DFT results

Measurements on Pb (Fm-3m) find a superconducting temperature of 7.19 K (bulk). We ran r2SCAN on Pb (Fm-3m) (mu star: 0.09) and found that its superconducting temperature by Allen and Dynes's formula in r2SCAN is 8.1 K and its logarithmic mean energy of the phonons that couple, in r2SCAN is 4.7 meV.